Computed values

We ran transition-state theory on rev-vdW-DF2//r2SCAN+rVV10 (no better than guessing on published processes) on the initial uptake of tetrakis(ethylmethylamido)hafnium after the inhibitor bis(dimethylamino)dimethylsilane (100 Pa; a full layer wherever it stays) on bare W(110) versus amorphous Si3N4 with surface densities of 4.3 nm⁻² NH2 and 4.3 nm⁻² NH (partial pressure of the precursor: 10 Pa) (remark: this method missed its lab check on sticking probabilities; first steps on ideal surfaces, not a film's selectivity; one patch of a glass that a learned potential made; the slab has a lower form; this approach missed its lab check on selectivity; uptake on W(110) may be too high) and found that its log10 of the uptake rate on W(110) over that on Si3N4 (150 °C) is -19.6, its log10 of the uptake rate on W(110) over that on Si3N4 (250 °C) is -16.3 and its log10 of the uptake rate on W(110) over that on Si3N4 (350 °C) is -14.0.